Calculated properties

* baddeleyite-type hafnium(IV) oxide, Li_Hf defect, spin magnetic moments of 0 and 1 μB in charge states -1 and -2, respectively, metastable in charge state -2: DD-r2SCAN (remark: one charge is never the lowest (negative U); one vibration describes it poorly; from an extrapolated curve; such values missed their lab check) Huang–Rhys factor S for relaxation in charge state -1 from the geometry of charge state -2 33
* quartz (silicon(IV) oxide) in P3_221, No. 154, K_i defect, spin magnetic moments of 0 and 1 μB in charge states +1 and 0, respectively: HSE (remark: one charge is never the lowest (negative U); one vibration describes it poorly; from an extrapolated curve; such values missed their lab check) Huang–Rhys factor S for relaxation in charge state 0 from the geometry of charge state +1 120
* indium gallium zinc oxide (InGaZnO4) in P2/m, No. 10, Se_O defect, cation-ordered structure, O site coordinated by 1 Ga + 3 In, average distance 2.15 Å, total magnetic moment 0 μB for q = +6 and 1 μB for q = +5, metastable configuration for q = +6: HSE (remark: it has rearranged away from the named sites; the same atoms are lower as another defect; a lower electronic state was found; one charge is never the lowest (negative U); an unsure charge correction; one vibration describes it poorly; from an extrapolated curve; such values missed their lab check) Huang–Rhys factor S for relaxation in charge state +5 from the geometry of charge state +6 87
* elemental silicon-I, (Sb_Si–V_Si) defect complex, spin magnetic moments of 1 and 0 μB in charge states 0 and -1, respectively, metastable in charge state 0: r²SCAN (remark: the spin is unsure; may be a broken-symmetry spin state; it has rearranged away from the named sites; a lower electronic state was found; one vibration describes it poorly; such values missed their lab check) Huang–Rhys factor S for relaxation in charge state 0 from the geometry of charge state -1 16, 1D effective phonon energy ħΩ, charge 0, 0/-1 CCD 9 meV, Huang–Rhys factor S for relaxation in charge state -1 from the geometry of charge state 0 26, 1D effective phonon energy ħΩ, charge -1, 0/-1 CCD 15 meV, emission FWHM at 0 K for hole capture in charge state -1 0.03 eV